* PtSn3Y (I4mm): DFT (r2SCAN) interband part of Im ε(ω) at a photon energy of 0.5 eV 36, interband part of Im ε(ω) at a photon energy of 0.75 eV 38, interband part of Im ε(ω) at a photon energy of 1 eV 38, interband part of Im ε(ω) at a photon energy of 1.25 eV 37, interband part of Im ε(ω) at a photon energy of 1.5 eV 33, interband part of Im ε(ω) at a photon energy of 2 eV 33
* Fr5N3Pt3 (P-62m): r2SCAN+rVV10 interband part of Im ε(ω) at a photon energy of 3 eV 0.85, interband part of Im ε(ω) at a photon energy of 5 eV 3.9
* Ag2AlPd2 (I4/mmm): DFT (r2SCAN) interband part of Im ε(ω) at a photon energy of 0.5 eV 40, interband part of Im ε(ω) at a photon energy of 0.75 eV 48, interband part of Im ε(ω) at a photon energy of 1 eV 39, interband part of Im ε(ω) at a photon energy of 1.25 eV 21, interband part of Im ε(ω) at a photon energy of 1.5 eV 9.2, interband part of Im ε(ω) at a photon energy of 2 eV 10
* PtCu (P-6m2): DFT (r2SCAN) interband part of Im ε(ω) at a photon energy of 3 eV 11, interband part of Im ε(ω) at a photon energy of 5 eV 4.9